## bare W(110) versus amorphous SiO2 with 4.1 OH per nm², initial uptake of HfCl4 after the inhibitor thiophene (100 Pa; a layer with a one-molecule gap in each cell wherever it stays), precursor at 10 Pa
transition-state theory on r²SCAN+rVV10 (no better than guessing on published processes) results
remark: this method missed its lab check on sticking probabilities; first steps on ideal surfaces, not a film's selectivity; one patch of a glass that a learned potential made; the slab has a lower form; this approach missed its lab check on selectivity; uptake on W(110) may be too high
decadic logarithm of the uptake rate ratio r(W(110))/r(SiO2) at 150 °C: 0.0
decadic logarithm of the uptake rate ratio r(W(110))/r(SiO2) at 250 °C: 0.0
decadic logarithm of the uptake rate ratio r(W(110))/r(SiO2) at 350 °C: 0.0